Computed values

compound; space group; method; volume [Å3/atom]
C12H36Br8N6O2Pd3; #2; r2SCAN+rVV10; 10.7